1. tetragonal ordered ZrTa$_{0.5}$Nb$_{0.5}$Ge (space group P$\bar{4}$m2, #115): optB86b-vdW E$_{f}$ -0.68 eV atom⁻¹
2. trigonal ZrAs$_{2}$O$_{6}$F$_{2}$ (space group P$\bar{3}$m1, #164), 4 GPa: G0W0+BSE lowest direct exciton binding energy 0.923 eV, n(589 nm) with excitonic effects 1.800
3. monoclinic Sc$_{3}$Se$_{2}$S$_{2}$ (space group C2/m, #12), (001) biaxial strain, ε = +3%: MACE-MPA-0 (machine-learned potential) min. optical phonon freq. at Γ (imag. as negative) 81.56 cm-1
4. trigonal ordered ZnSe$_{0.25}$Te$_{0.75}$ (space group P3m1, #156): PBEsol m$_{h}$* (harmonic average over directions) 0.213 m_e, Hill shear modulus 24.24 GPa, modulus of elasticity (Hill average) 63.06 GPa, c$_{11}$ 86.89 GPa, c$_{12}$ 38.99 GPa
5. tetragonal AuCa$_{2}$Sb (space group P4/mmm, #123): PET-OMat-S (machine-learned potential) E$_{f}$ -0.86 eV atom⁻¹
6. orthorhombic Al$_{4}$Ni$_{2}$IrRh (space group Pmm2, #25): PBEsol density of states N(E) averaged over approximately E$_{F}$ ± 0.2 eV 0.405 states/eV per atom, Hill shear modulus 60.72 GPa, modulus of elasticity (Hill average) 165.3 GPa, Poisson's ratio (Hill) 0.361, polycrystalline longitudinal elastic wave velocity v$_{l}$ 5.706 km s⁻¹, transverse elastic wave velocity in the polycrystal 2.659 km s⁻¹
7. Hf2Pb (space group I4/mcm): OFR2 computed E$_{gap}$ 0.00 eV
8. trigonal Ag$_{2}$SrTe$_{2}$ (space group P$\bar{3}$m1, #164): MS2 m$_{e}$* 0.12 m_e
9. tetragonal PtCo (space group P4/nmm, #129), at the lattice parameters of RuPt: MS-PBEl computed E$_{gap}$ 0.00 eV [expt.: unstrained PtCo (phase not stated): band gap 0 eV (metallic, no gap)]
10. hexagonal BeO (space group P6$_{3}$/m, #176), 1.5 GPa: r2SCAN volume change -0.827 %
11. monoclinic Al$_{2}$S$_{3}$ (space group C2/m, #12): optB88-vdW volume 18.2 Å³ per atom
12. cubic AlPtGe (space group F$\bar{4}$3m, #216), at the lattice parameters of PtAlSn: PET-OMAD-S (machine-learned potential) (remark: without LO-TO splitting) highest-frequency Γ mode without LO–TO splitting 202 cm-1
13. orthorhombic Al$_{3}$MgBa (space group F222, #22): r2SCAN a-axis length 6.533 Å, b 6.535 Å, lattice parameter c 11.81 Å, ρ 3.196 g cm⁻³, mean nearest-neighbour (NN) spacing 2.912 Å, average distance d$_{avg}$ from Mg to the 4 nearest atoms 2.811 Å
14. cubic Cu$_{2}$AgTi (space group Fm$\bar{3}$m, #225): HISS+SOC computed E$_{gap}$ 0.00 eV
15. rhombohedral Pt$_{2}$Zr$_{2}$GeC (space group R3m, #160): B3PW91 computed E$_{gap}$ 1.17 eV
16. TiNbSi2 (space group Pmc21): HSE06 computed E$_{gap}$ 0.00 eV